DFT results

Calculations on electrons in the conduction band of triclinic TeSe<sub>3</sub>O [P1] with HSE06 + spin-orbit coupling yield a thermopower at 600 K for a doping level of 1e+18 cm⁻³ of -714 μV/K, a thermopower at 600 K for a doping level of 1e+19 cm⁻³ of -516 μV/K, a thermopower at 600 K for a doping level of 1e+20 cm⁻³ of -319 μV/K and a thermopower at 600 K for a doping level of 1e+21 cm⁻³ of -128 μV/K.